crystal & system & method & remark & ΔEco-ads of the two molecules prior to reaction (negative means binding) [eV] \\
\hline
α-quartz SiO2(0001) with 9.7 OH per nm², all in geminal Si(OH)2 pairs & etch step (*O)2Si(OH)2 + HF(g) + NH3(g) → (*O)SiF(OH)2 + *OH + NH3(g) (HF breaking the Si-O back bond, with NH3 as the proton's relay), lateral cell area of 1.44 nm² & HSE06-D3(BJ)//r2SCAN+rVV10 & not checked against measurements; a proton is already shared or passed in the adsorbed state & -1.33 \\